With r2SCAN, we obtain for ThHg6 [P4/mmm] a density of 13.26 g/cm3, an energy relative to the most stable decomposition products of 12 meV/atom, a cohesion energy of 1.41 eV per atom and a density of states at the Fermi level of 0.44 per eV per atom.